DFT results

Ag6SnSb (P4/mmm, #123) | DFT-r2SCAN | DOS within ~0.4 eV of E_F 0.277 states/eV per atom
Al4Hf2ZrC6 (R3m, #160) | rev-vdW-DF2 | DOS within ~0.4 eV of E_F 0.132 states/eV per atom
TiPtIn (P-62m, #189) | AM05 | DOS within ~0.4 eV of E_F 0.715 states/eV per atom | near-E_F spin polarization 5.67 % | maximum local spin moment 0.190 Bohr magnetons
CSi7 (P-4m2, #115) | GFN1-xTB (tight binding) | DOS within ~0.4 eV of E_F 0.094 states/eV per atom
Hf8CN5 (P1, #1) | HSEsol | DOS within ~0.4 eV of E_F 0.387 states/eV per atom
TiTa2VC3 (R3m), neutral Ta interstitial, 28-atom cell | DFT-PBEsol | DOS within ~0.4 eV of E_F 0.466 states/eV per atom
Y2CuSe (R-3m, #166), Hf_Y, on 1 of 14 sublattice sites | DFT-PBEsol | DOS within ~0.4 eV of E_F 0.672 states/eV per atom
cubic perovskite BaNbO3 (Pm-3m), Yb substituting for Ba, 1 in 8 | DFT-PBEsol (remark: doubtful) | DOS within ~0.4 eV of E_F 0.402 states/eV per atom
SrPt3Ga4 (P4/mmm, #123), Ni_Pt (5-fold site), Ni doping level: 16.7% | r²SCAN+SOC | DOS within ~0.4 eV of E_F 0.445 states/eV per atom
Mg2Sc2Ag3 (R-3m, #166), W_Sc, on 1 of 8 sublattice sites | r²SCAN+SOC | DOS within ~0.4 eV of E_F 0.600 states/eV per atom
CaMg2Cu2 (I4/mmm, #139), Ca_Cu[0], cell size N_atoms = 25 | DFT-r2SCAN | DOS within ~0.4 eV of E_F 0.489 states/eV per atom
ZrTiPd (P4/mmm, #123), Va_Ti[0], cell size N_atoms = 54 | DFT-HSE06 | DOS within ~0.4 eV of E_F 0.605 states/eV per atom
WMoCr (P3m1, #156) | DFT-PBEsol | DOS within ~0.4 eV of E_F 0.611 states/eV per atom
YTi2Co2 (I4/mmm, #139) | DFT-HSE06 | DOS within ~0.4 eV of E_F 0.629 states/eV per atom
W2TiSi2C5 (R3m, #160), Va_Si[0] (site 2 of 2), cell size N_atoms = 40 | DFT-r2SCAN | DOS within ~0.4 eV of E_F 0.323 states/eV per atom
famatinite Cu3SbS4 (I-42m, #121), Te_Cu (site 1 of 2), on 1 of 12 sublattice sites | DFT-r2SCAN | DOS within ~0.4 eV of E_F 0.328 states/eV per atom